[transition-state theory on r²SCAN+rVV10] bare amorphous Al2O3 surface, RuO4 adsorbed, 1.11 nm² cell (remark: one patch of a glass that a learned potential made): activation energy for molecular desorption from the Arrhenius equation at 250 °C = 1.53 eV, log₁₀ of the Arrhenius prefactor for desorption of the intact molecule, in s⁻¹, at 250 °C = 17.5, log10[k_des,mol (s⁻¹)] at 150 °C = -0.7, log10[k_des,mol (s⁻¹)] at 250 °C = 2.8, log10[k_des,mol (s⁻¹)] at 350 °C = 5.1, log10[k_des,mol (s⁻¹)] at 450 °C = 6.8
[transition-state theory on rev-vdW-DF2//r²SCAN+rVV10] a-HfO2 slab with 6.7 surface OH per nm², dicarbonyl(cyclopentadienyl)(ethyl)ruthenium adsorbed, 1.19 nm² cell (remark: not checked against measurements; one patch of a glass that a learned potential made): activation energy for molecular desorption from the Arrhenius equation at 250 °C = 0.74 eV, log10[k_des,mol (s⁻¹)] at 150 °C = 9.4, log10[k_des,mol (s⁻¹)] at 250 °C = 11.1, log10[k_des,mol (s⁻¹)] at 350 °C = 12.2, log10[k_des,mol (s⁻¹)] at 450 °C = 13.0